{"formula": "211 MAX phase AlV₂C", "xc": "r2SCAN, from the optical spectrum", "Drude plasma frequency [eV]": 4.07}
{"formula": "Sc₅SiSe₅", "sg": "C2/m", "xc": "r2SCAN, from the optical spectrum", "Drude plasma frequency [eV]": 2.83}
{"formula": "SnHfSc", "sg": "P4/nmm", "xc": "r2SCAN, from the optical spectrum", "Drude plasma frequency [eV]": 2.82}
{"formula": "Al₃Mn", "sg": "I4/mmm", "xc": "r2SCAN, from the optical spectrum", "Drude plasma frequency [eV]": 3.99}
{"formula": "AlB2-type TaB₂", "sg": "P6/mmm", "xc": "r2SCAN, from the optical spectrum", "Drude plasma frequency [eV]": 9.33}
{"formula": "Ba2Ti2O5", "sg": "P4/mmm", "xc": "r2SCAN, from the optical spectrum", "Drude plasma frequency [eV]": 1.74}
{"formula": "MnNiSi", "sg": "Pnma", "xc": "r2SCAN, from the optical spectrum", "Drude plasma frequency [eV]": 2.99}
{"formula": "CaRuO3", "sg": "Pnma", "xc": "r2SCAN, from the optical spectrum", "Drude plasma frequency [eV]": 2.51}